{"compound": "CaBe2Ge2-type YIr2Si2", "system": "relaxed using the r2SCAN functional", "method": "LAK + Boltzmann transport with a constant mean free path", "remark": "the same calculation in r2SCAN missed its lab check; so anisotropic that a polycrystal's value can lie far from the mean", "ordinary Hall coefficient for B ∥ a and ω_cτ ≪ 1 at 295 K (R_H < 0 for electrons) [×10⁻¹⁰ m³/C]": 4.23, "R_H (ordinary, B → 0, B ∥ c, T = 295 K, negative if electron-like) [×10⁻¹⁰ m³/C]": -0.157, "ordinary R_H at 295 K (low-field limit, directional average, negative if electron-like) [×10⁻¹⁰ m³/C]": 2.77}
{"compound": "α-cristobalite SiO2(101) with single silanols (one OH per surface Si) at 4.9 per nm²", "system": "reaction O-TaCl4* + BH3 → O-TaHCl3* + BH2Cl (ligand swap with a co-reactant; following O-H* + TaCl5 → O-TaCl4* + HCl; the grafted Ta is bonded to one O and one OH of the surface), 1.63 nm² slab cell", "method": "RPBE//r²SCAN+rVV10", "remark": "not checked against measurements; the saddle may be that of another motion", "E_a (relative to the adsorbed state) [eV]": 0.77, "E_TS relative to separated reactants [eV]": 0.31, "reverse barrier from the adsorbed products [eV]": 0.34, "E_a,overall incl. desorption (largest energy increase from any state to a later one) [eV]": 0.77}
{"compound": "a-InGaZnO4 model prepared by cooling at 3 K/ps", "system": "In atom (bonded to 6 O; 3.88 Å from the defect) at an O vacancy (charge 0; the missing O was bonded to 2 In and 1 Ga; nearest metals Ga at 1.5 Å, In at 1.8 Å, In at 2.4 Å, Zn at 3.2 Å and Zn at 3.2 Å)", "method": "HSE06 on r²SCAN geometries", "remark": "such values missed their lab check, which had only other elements; a learned potential made the glass", "C_Q (e²qQ/h) of ¹¹⁵In [MHz]": -223}
{"compound": "H-terminated Si(100)-(2×1) (one H per dimer atom)", "system": "gain peak (mostly the umbrella of CH3 bonded to C) in the infrared difference spectrum (after less before, reacting groups only, field normal to the surface, 20 cm-1 line width) of the step Si-H* + Hf(NEtMe)4 → Si-Hf(NEtMe)3* + HNEtMe, lateral cell size 1.2 nm²", "method": "r²SCAN+rVV10", "remark": "the product may have lower forms", "harmonic wavenumber [cm-1]": 1383}
{"compound": "F-terminated rutile SnO2(110) with terminal and bridging fluorine densities of 4.7 and 4.7 nm⁻², respectively", "system": "etch step *SnF + *O + HF(g) + H2O(g) → *SnF-F + *O-H + H2O(g) (HF splitting its H-F bond over SnF and O, with H2O as the proton's relay), lateral cell area of 1.29 nm²", "method": "RPBE//r²SCAN+rVV10", "remark": "not checked against measurements; other bonds change too; sensitive to the slab's thickness", "reaction energy from the separated reactants to the separated products, at the best site found [eV]": 1.91}
{"compound": "bare, flat fcc Cu(111) surface", "system": "lateral cell area of 89 Å²", "method": "DFT (r2SCAN)", "remark": "not checked against measurements", "k∥-conserving fraction of electron reflection": 1, "interband share of electron reflection": 0.00}
{"compound": "carbon-doped oxide (SiCOH) with one CH3 for every three Si (amorphous Si30C10O55H30 model)", "system": "one N2 molecule, at the bottleneck of one simulation cell, centered 1.34 Å from the nearest atom of the unperturbed glass, shortest guest–host contact N···H 2.47 Å", "method": "rev-vdW-DF2 on r²SCAN+rVV10 geometries", "remark": "not checked against measurements; the glass is a bond-switching model", "permeation activation energy E_P (maximum along the most favorable pathway through the glass, measured from the free gas) [eV]": 0.69}
{"compound": "pentamolybdenum trisilicide (Mo5Si3)", "space_group": "I4/mcm", "system": "randomly distributed Si vacancies, 6.2 defects per 100 lattice sites, i.e. 17% of the Si sublattice", "method": "r²SCAN on PBEsol geometries", "rough proportion of the projected density of states (PDOS) at the Fermi energy due to silicon [%]": 1, "rough proportion of the projected density of states (PDOS) at the Fermi energy due to molybdenum [%]": 99}